## TiAs2-type HfSb2, crystal structure from r2SCAN, cell edges c, a, b in order of increasing length
LAK + Boltzmann transport with a constant mean free path results
remark: the same calculation in r2SCAN missed its lab check; the mean Hall coefficient's sign depends on the scattering that is assumed; so anisotropic that a polycrystal's value can lie far from the mean
ordinary R_H (B ∥ a, B → 0, 295 K): 38.0 ×10⁻¹⁰ m³/C
normal Hall coefficient at 295 K (low field along b, negative for n-type conduction): 32.2 ×10⁻¹⁰ m³/C
ordinary Hall coefficient R_0 in the low-field limit (T = 295 K, H ∥ c, negative for electrons): -15.9 ×10⁻¹⁰ m³/C
direction-averaged ordinary low-field Hall coefficient R_H at 295 K (negative for electrons): 18.1 ×10⁻¹⁰ m³/C